Calculated properties

[DFT (r2SCAN)] (201)-oriented Nb₇Al₉ surface (P4/mmm): specific surface energy = 1.89 J/m^2
[the study of a molecule's splitting in DFT (r2SCAN, on a path from the gas that only a learned potential relaxed)] (110)-oriented anti-rutile Ti₂N surface (remark: on (110)): dissociative adsorption barrier of gas-phase H₂ (r2SCAN) = 0 eV
[r2SCAN+rVV10] Mg₄TeSe₃ (R3m): magnetization M = 0.00 Bohr magnetons per atom
[DFT (r2SCAN)] ScAgGe (P63/mmc), (13-40) surface: work function φ = 4.26 eV
[DFT (r2SCAN)] Au₂TlBi₂ (I4/mmm): volumetric mass density = 12.44 g/cc, decomposition energy (negative if stable) = 92 meV atom⁻¹, cohesive energy (E_coh) = 2.64 eV/atom, electronic DOS g(EF) = 0.41 per eV per atom
[r2SCAN+U] Y2V2O7 (Fd-3m): bulk modulus B = 211 GPa
[the study of doping limits (r2SCAN+rVV10, against HSE06's band edges)] RbPbBr₃ (Cmcm): n-type doping limit below the CBM = 0.95 eV, p-type doping limit above the VBM = 0.03 eV
[HSE06+D3] BiInS₃ (Pnma): magnetization M = 0.00 Bohr magnetons per atom
[r2SCAN+rVV10] CuHg₈As₈P₇ (Cm): modulus of rigidity = 12 GPa, E-modulus = 32 GPa
[G0W0 with spin-orbit coupling] SrAu₂SnS₄ (C222₁): calculated band gap Eg = 1.62 eV
[DFT (r2SCAN)] CrBe₁₆Sn₇Ge₈As₃₂ (P-4): volumetric mass density = 4.99 g/cc, decomposition energy (negative if stable) = 30 meV atom⁻¹, cohesive energy (E_coh) = 3.50 eV/atom, electronic DOS g(EF) = 0.00 per eV per atom
[r2SCAN+rVV10] hcp Zn (P63/mmc), no spin: calculated band gap Eg = 0.00 eV [measured: Zn (P63/mmc): band gap 0 eV (a metal, no gap)]